Simulation summary

crystal, symmetry, theory, density of states at the Fermi level [per eV per atom]
AgGa6Al3, Cmc21, r2SCAN, 0.28
ScCaSb, #129, r²SCAN+rVV10, 0.24
Co6Y3Ge5, #59, r2SCAN, 0.41
MnAg2Cl6, #14, r²SCAN+U, 0.36
RbHgSb, P63/mmc, r²SCAN+rVV10, 0.030
Ag4Mg5Sr2, #71, r2SCAN, 0.48
PtY6Te3Se2, #12, r²SCAN+rVV10, 0.45
Pt2GeBi3, #6, r²SCAN+rVV10, 0.29
Bi2PtPd9, #123, r2SCAN, 0.63
Ga3Zn2Ba3, #12, r2SCAN, 0.52
Ir6CrNb, #187, r2SCAN, 0.59
Sn5Pt5Zr4Sc, #160, r2SCAN, 0.29
GaCuPd14, #38, r2SCAN, 1.09
Mo3CrGa2C2, P3m1, r2SCAN, 0.40
Ga5CoZr, #123, r2SCAN, 0.32
Al8ZrSc3, #160, r2SCAN, 0.39
NbTi6Hf, #38, r2SCAN, 1.00
Ni2VMg, #123, r2SCAN, 0.63
BaNdMn2O5, P4/mmm, r²SCAN+U, 0.083
UFeGa5, P4/mmm, r2SCAN, 0.46
YPt6Cu6, Immm, r2SCAN, 0.32
Sr4Cu3Zn, Pmm2, r2SCAN, 0.60
Ni2CoSc3, #65, r2SCAN, 0.50
La7CuBr12, R-3, r²SCAN+rVV10, 0.40
GaHfIr2, #123, r2SCAN, 0.33
Ti2Ru, I4/mmm, r2SCAN, 0.94
La4Mg3Ni, P4/mmm, r2SCAN, 0.77
Ag2BiV3S6, P-62m, r2SCAN, 0.40
KAgCmTe3, #63, r²SCAN+rVV10, 0.57
Ti5Ge2Si2, #64, r2SCAN, 0.67
In3Nb12Sb, #47, r2SCAN, 1.45
Ga4Ti8CN3, #164, r2SCAN, 0.41